DFT results

Formula & Space group & System & Functional & Result \\
\hline
Ti2Si5C7 & #160 & -0.75% biaxial strain in the (0001) plane & PBEsol & calculated band gap Eg 1.00 eV \\
SrRhO6I & #149 & - & r²SCAN & average electron effective mass 0.93 mₑ \\